When the (010) Ca2AgGaN surface (P21/m, No. 11) (5.4-Å-thick slab) is calculated with HSE06, the mean density of states in a window of roughly ±0.2 eV centred on EF is 0.314 states/eV per atom.